{"formula": "neutral Li atom interacting with a neutral Sb atom in vacuum", "case": "lowest electronic state found, positive if the Sb end is positive", "xc": "scalar-relativistic r²SCAN", "electric dipole moment μ(r = 0.8 Å) [D]": -1.42, "electric dipole moment μ(r = 0.9 Å) [D]": -1.32, "electric dipole moment μ(r = 1 Å) [D]": -1.29, "electric dipole moment μ(r = 1.1 Å) [D]": -1.30, "electric dipole moment μ(r = 1.2 Å) [D]": -1.35, "electric dipole moment μ(r = 1.3 Å) [D]": -1.45}
{"formula": "gas-phase reaction Rh(allyl)3 + H2 → Rh(allyl)2H + propene", "xc": "transition-state theory on PBE0-D3(BJ)", "remark": "not checked against measurements; oxidative addition wasn't searched", "log10(k′/s⁻¹), with k′ the pseudo-first-order rate constant at 100 Pa co-reactant and 200 °C": -5.7, "log10(k′/s⁻¹), with k′ the pseudo-first-order rate constant at 100 Pa co-reactant and 300 °C": -4.0, "log10(k′/s⁻¹), with k′ the pseudo-first-order rate constant at 100 Pa co-reactant and 400 °C": -2.9}
{"formula": "atomic H adsorbed on Ru(0001) precovered with 2.0 tmm per nm²", "case": "1.02 nm² cell, tmm: trimethylenemethane", "xc": "rev-vdW-DF2", "shortest H–Ru bond length between adsorbate and surface [Å]": 1.90}
{"formula": "adsorbed H₂S on clean GaN(101̄0)", "case": "coverage 1.01 per nm², reacted: split into SH (on Ga) and H (on N), 1 S-H bond opened", "xc": "r²SCAN+rVV10", "adsorbate Bader charge (all original atoms) [e]": -0.15, "vacuum level shift upon adsorption [eV]": 0.20}
{"formula": "bare W(110) surface", "case": "reaction MoCl5 → MoCl4* + Cl* at a full inhibitor layer of hexafluoroacetylacetone (enol) (bound by Hhfac → C5HO2F6* + ½ H2; 2.0 per nm²), less one molecule per cell,, 1.48 nm² cell", "xc": "optB88-vdW//r²SCAN+rVV10", "remark": "not checked against measurements", "ΔE_rxn (separated reactants → adsorbed products) [eV]": -5.61}
{"formula": "wurtzite AlN with Sc on 16.7% of the cation sites, with the dopants filling whole columns along c", "case": "stress-free, Al40Sc8N48 cell", "xc": "DFT-PBEsol", "a [Å]": 3.188, "c [Å]": 4.991}
{"formula": "O vacancy with added S near the amorphous SiO₂/amorphous InGaZnO₄ interface", "case": "1.3 Å into the amorphous InGaZnO4 from interface 1", "xc": "DFT-HSE06", "remark": "one site in one model; this method missed its lab check", "isotropic S-33 hyperfine coupling constant of the atom with the largest spin density, charge state +3 [MHz]": 32.6}
{"formula": "wz-AlN:Mg,Zr with 8.33% Mg and 8.33% Zr as percentages of all cation sites", "case": "(0001) film at +3% biaxial strain, one quasi-random Al40Mg4Zr4N48 cell, single domain", "xc": "DFT-r2SCAN", "remark": "not checked against measurements", "33 component of the piezoelectric stress tensor e [C/m²]": 2.68, "31 component of the piezoelectric stress tensor e [C/m²]": -0.48, "15 component of the piezoelectric stress tensor e [C/m²]": -0.11, "e31,eff of a substrate-clamped thin film [C/m²]": -1.84}